When niobium incorporated at one Al lattice site 2.9 Å beneath the NiAl(100) surface (Al-terminated) is calculated with r²SCAN+rVV10 on rescaled rev-vdW-DF2 geometries (remark: the same calculation in rev-vdW-DF2 missed its lab check on pure metals; the clean slab may be magnetic), the substitution energy (Nb taken from solid Nb, Al returned to solid Al) is 1.61 eV.